{"formula": "AlN (aluminum nitride)", "case": "nitrogen-site antimony (SbN), charge +3, spin 3/2, about C3v symmetry, nucleus: Al with 3 N at 1.82 to 1.83 Å and 1 Sb at 2.55 Å, 2.55 Å from the atom with the most spin, mean of 3 alike", "xc": "PBEsol on HSE06 geometries", "remark": "the ground state is unsure; the isotropic part lacks core polarization", "a_iso(²⁷Al) [MHz]": -0.50, "b(²⁷Al) = (A_∥ − A_iso)/2 [MHz]": 3.90}
{"formula": "sapphire (aluminum oxide)", "case": "aluminum-site iridium (IrAl), charge -3, spin 1/2, about C1 symmetry, nucleus: Al with 6 O at 1.84 to 1.97 Å, 4.44 Å from the atom with the most spin", "xc": "DD-PBE0 on HSE06 geometries", "remark": "this charge is never the stable one; the isotropic part lacks core polarization", "a_iso(²⁷Al) [MHz]": 21.4, "b(²⁷Al) = (A_∥ − A_iso)/2 [MHz]": 1.46}